DFT results

Calculations on a sheet of trigonal HfSSe (#156) (5 layers) with DFT-PBE yield a CBM depth below vacuum of 5.1 eV.
Calculations on a (110) film of aluminium antimonide (about 9 Å thick) with DFT-PBE yield a CBM depth below vacuum of 4.1 eV.
With DFT-PBE, we obtain for B substituting for Be in Be4TeO7 (F-43m) (1 in 16) (remark: doubtful) a ΔE_sub of 1.2 eV.
With DFT-PBE, we obtain for Bi4PO4Cl (C2/m) a softest optical mode frequency at q = 0 (negative if unstable) of -30.17 cm-1.
Calculations on rhombohedral ordered Mg0.5Cd0.5Se (11-20) (#160) (8.5 Å film) with DFT (r2SCAN) yield an ionization potential (IP) of 6.3 eV.
With HSE06@PBE, we obtain for the (010) surface of AgBi2S3Br (P21/m) (4.0 Å film) a theoretical minimum vertical band gap of 2.405 eV.
With SCAN, we obtain for a neutral strontium vacancy defect (next to 6 Sn) in hexagonal InSnSr (#194) (36-atom cell, from the pure elements) (remark: doubtful: it includes the strain energy of another functional's geometry) an E_f of 2.7 eV.
Calculations on monoclinic CoHf2NiPt2Si4 (#8) with DFT-PBE (remark: doubtful: it includes the strain energy of another functional's geometry) yield a formation energy of -0.7 eV/atom.
Calculations on orthorhombic I2LaO2Y (#74) with PBE+D3(BJ) yield a cell volume per atom of 25 Å3/atom.
Calculations on CoPtNiAl3 (C2/m) with DFT-PBE yield a formation energy of -0.7 eV/atom.
Calculations on tetragonal ordered Ta0.5Nb0.5C (110) (#123) (8.9 Å film) with DFT-PBEsol yield a mean nearest-neighbour (NN) spacing of 2.128 angstrom, a film thickness (nucleus to nucleus) of 6.758 angstrom and a shortest interatomic distance of 2.041 angstrom.
In the lab, AuSn2 (Pbca) shows a formation enthalpy of -10.14 kcal/mol (298.15 K). With MACE-MPA-0 (machine-learned potential), we obtain for tetragonal AuSn2 (#139) a formation energy of -0.1 eV/atom.